| Crystal | Symmetry | Case | Method | Remark | Formation energy from the elements [eV per atom] |
|---|---|---|---|---|---|
| ZrScTi$_{2}$Ni$_{8}$Ga$_{4}$ | I4/mmm | - | PET-OMat-S (machine-learned potential) | - | -0.54 |
| Ba$_{4}$SrMgN$_{2}$Bi$_{2}$ | Cmmm | - | LAK | doubtful: it includes the strain energy of another functional's geometry | -0.82 |
| RuNi$_{2}$Al$_{3}$ | P-3m1 | - | MS-PBEl | doubtful: it includes the strain energy of another functional's geometry | -0.70 |
| Hf2Ni12Si7 | P-3 | - | mBEEF | doubtful: it includes the strain energy of another functional's geometry | -0.61 |
| Mn$_{3}$Se$_{4}$ | Fd-3m | - | hybrid DFT (HSE06) | - | -0.77 |
| RhPtCuAl$_{6}$ | P4mm | - | hybrid DFT (HSE06) | doubtful: it includes the strain energy of another functional's geometry | -0.56 |
| Ni$_{3}$Ag$_{6}$In$_{2}$ | C2/m | - | DFT (PBEsol) | - | 0.07 |
| CuAlOTe | P4/nmm | - | r2SCAN+D4 | doubtful: it includes the strain energy of another functional's geometry | -1.12 |
| C$_{16}$H$_{24}$F$_{4}$CuN$_{2}$ | C2 | - | r2SCAN+D3(BJ) | - | -0.40 |
| InAlSb$_{2}$ | P6$_{3}$mc | - | TPSS | doubtful: it includes the strain energy of another functional's geometry | 0.09 |
| ScWRu | Imma | - | MACE-MPA-0 (machine-learned potential) | - | -0.21 |
| Zr$_{3}$Pt$_{4}$Ge$_{4}$ | Immm | - | DFT-LDA | doubtful: it includes the strain energy of another functional's geometry | -0.84 |
| Mg$_{2}$Zn$_{6}$S$_{5}$Se$_{3}$ | P3m1 | - | DFT (PBEsol) | - | -0.88 |
| Ta$_{5}$WMo$_{4}$ | P4/mmm | - | DFT (PBEsol) | - | -0.17 |
| B2SbAs | Cm | Cm order with 56% unlike pairs | DFT (PBEsol) | - | 0.21 |
| Hf8NiAu3 | P4/mmm | - | DFT-LDA | doubtful: it includes the strain energy of another functional's geometry | -0.40 |